## monoclinic Cu2Ga2SeTe3 (C2, monoclinic)
DFT (PBEsol) results
lowest ω_opt(Γ) (< 0 if imaginary): 57.02 1/cm

## trigonal SrCa2Se3 (P-3m1, trigonal)
DFT (LDA) results
formation energy: -2.20 eV per atom